Simulation summary

| compound | symmetry | case | method | result |
|---|---|---|---|---|
| CuBiSeCl₂ | #63 | biaxially strained by +2.4% in the (001) plane, cell otherwise fixed | r²SCAN+D3(BJ) | ⟨dNN⟩ 2.608 Å; minimum first-shell distance around Cl 2.790 Å; longest Cl–neighbour distance in the first coordination sphere 2.919 Å |
| HfNbTe₄ | #10 | - | rev-vdW-DF2 | volume per atom 28 Å3/atom |